DFT results

compound	symmetry	theory	surface energy [J/m²]
AgPd₅Ni₃(801) slab	I4mm	r²SCAN	1.54